DFT results

| Crystal | Space group | Case | Method | Calculated bandgap energy [eV] | lab value |
|---|---|---|---|---|---|
| Pd6SiC2 | P-6, hexagonal | on the lattice of Ti6SiC2 | hybrid DFT (HSE06) | 0.00 | - |
| DyNiAl2 | Cmcm, orthorhombic | - | hybrid DFT (HSE06) | 0.00 | - |
| Fe2PtNiN | P4/mmm, tetragonal | at 5 GPa | hybrid DFT (HSE06) | 0.00 | - |
| Tl2ZnF4 | I4/mmm, tetragonal | +1% biaxial strain in the (001) plane | hybrid DFT (HSE06) | 4.95 | - |
| Ir7Sn | Fm-3m, cubic | - | vdW-DF3-opt2 | 0.00 | - |
| RbKMgSnTe4 | I222, orthorhombic | - | hybrid DFT (HSE06) | 1.83 | - |
| Mo3Pd5 | Pmm2 | - | hybrid DFT (HSE06) | 0.00 | - |
| SnSiO3 | P2/c | - | SCAN+rVV10 | 2.68 | - |
| C8H7SbTe2 | P21 | -0.5% biaxial strain in the (001) plane | DFT (LDA) | 0.54 | - |
| CaTa2O6 (calcium metatantalate) | P4/mmm, tetragonal | on the lattice of SrTa2O6 | DFT (r2SCAN) | 2.52 | unstrained CaTa2O6 (phase not stated): band gap 4.0 eV |
| Hg2Cd3S5 | R3m, rhombohedral | - | hybrid DFT (HSE06) | 1.25 | - |
| Ta2WMoN4 | P3m1, trigonal | at 4 GPa | DFT (PBEsol) | 0.00 | - |